Simulation summary

When Lu substituting for Y in Y2Si2O7 (P21/m) (1 in 8) is calculated with MACE-MPA-0+D3(BJ) (machine-learned potential), the ΔE_sub is -0.20 eV.
We ran PET-MAD-S 1.6 (machine-learned potential) on CdSnBi2 (I-42d) and found that its elastic constant C44 is 19.61 GPa, its Poisson's ratio (Voigt–Reuss–Hill average) is 0.331, its aggregate compressional wave velocity V_P is 2.835 km s⁻¹, its speed of sound (shear waves, polycrystal) is 1.426 km s⁻¹ and its θ_D from elastic constants is 141.3 K.